| crystal | symmetry | method | remark | mixing energy relative to MgO and MgS in the Fm-3m structure [meV per atom] |
|---|---|---|---|---|
| Mg4O3S | Pm-3m | PBE+D3(BJ) | doubtful: the cell and its end members may not have kept one structure | 330.7 |